Simulation summary

Task: estimate the MACE-MPA-0 (machine-learned potential) result for SrPd$_4$O$_8$ in R$\bar{3}$m, rhombohedral.
Answer: E$_{form}$ -0.9 eV per atom